C22H20CdN6O10 (P-1) by r²SCAN+rVV10 -> distance to the next valence band 0.56 eV
GaTlO2 (Ima2) by r2SCAN -> electron density of states mass 1.4 m_e, effective density of conduction states at 300 K 4e+19 per cm³, distance to the next conduction band 1.49 eV, hole mass 1.6 m_e, hole density of states mass 3.1 m_e, effective density of valence states at 300 K 1.3e+20 per cm³
Sn6Ti10B (P-31m) by r2SCAN -> electrons per atom (filled shells, B 2p) 2.7, band centre from the Fermi level (filled shells, B 2p) -2.32 eV
Be2BO3I (R-3c) by r²SCAN with spin–orbit coupling -> valence spin splitting 0.00 meV, valence spin splitting coefficient α 0.00 eV Å, conduction spin splitting 0.00 meV, conduction spin splitting coefficient α 0.00 eV Å
AuIr3Sr2Sb4 (P-4m2) by r2SCAN -> electrons per atom (filled shells, Ir 5d) 8.4, band centre from the Fermi level (filled shells, Ir 5d) -2.62 eV, electrons per atom (filled shells, Au 5d) 9.7, band centre from the Fermi level (filled shells, Au 5d) -5.27 eV, electrons per atom (filled shells, Sb 5s) 1.6, band centre from the Fermi level (filled shells, Sb 5s) -10.21 eV
Zn2Ru2YB (P4/mmm) by r2SCAN -> quadrupole coupling size (B) 1.52 MHz, highest NQR line (B) 0.758 MHz
TaInZn2N4 (Pmn21) by r2SCAN -> field gradient Vzz (Zn) 0.73 ×10²¹ V/m², field gradient's asymmetry (Zn) 0.99, quadrupole coupling size (Zn) 2.15 MHz, highest NQR line (Zn) 0.570 MHz, field gradient Vzz (In) -4.86 ×10²¹ V/m², field gradient's asymmetry (In) 0.43
Ra3Sb2S8 (P-3m1) by r²SCAN with spin–orbit coupling -> valence spin splitting 0.00 meV, valence spin splitting coefficient α 0.00 eV Å, conduction spin splitting 0.00 meV, conduction spin splitting coefficient α 0.00 eV Å
InAu3La2 (Fmmm) by r2SCAN -> interband ε2 (0.5 eV) 79, interband ε2 (0.75 eV) 53, interband ε2 (1 eV) 32, interband ε2 (1.25 eV) 23, interband ε2 (1.5 eV) 19, interband ε2 (2 eV) 13
ZnPdLaCa (Amm2) by r2SCAN -> bulk modulus 48 GPa
Sc4ZrRh5 (P4/mmm) by r2SCAN (remark: metallic, and in good metals electrons carry most of the heat) -> bulk over shear modulus 3.50, longitudinal sound speed 5.11 km/s, transverse sound speed 2.33 km/s, mean sound speed 2.62 km/s, Debye temperature 305 K, minimum lattice thermal conductivity 0.83 W/(m K)
Pt3In2Ga2 (C2/m) by r2SCAN -> plasma frequency 6.18 eV, rms Fermi velocity 9.36 ×10⁵ m/s, resistivity times mean free path 12.7 ×10⁻¹⁶ Ω m², lowest plasma frequency 4.29 eV, highest plasma frequency 7.56 eV, resistivity times mean free path along best axis 8.49 ×10⁻¹⁶ Ω m²
PuHgI2 (R3m) by r²SCAN+rVV10 -> site moments (Pu) 5.38 μB
Na3Eu3Bi2Sb (P-62m) by r²SCAN+rVV10 -> magnetic moment 0.00 μB per atom
NaAu2 (Fd-3m) by r2SCAN -> wavelength (dip in reflectance) 520 nm, reflectance (dip in reflectance) 44 %
Zn4Rh5Cr (P4/mmm) by r2SCAN -> plasma frequency 4.31 eV, rms Fermi velocity 4.19 ×10⁵ m/s, resistivity times mean free path 12.3 ×10⁻¹⁶ Ω m², lowest plasma frequency 3.72 eV, highest plasma frequency 4.58 eV, resistivity times mean free path along best axis 11.1 ×10⁻¹⁶ Ω m²